| Formula | Symmetry | Theory | Bulk elastic modulus [GPa] |
|---|---|---|---|
| orthorhombic NiRuMo₂ | Pmm2, No. 25 | GGA-PBEsol | 282 |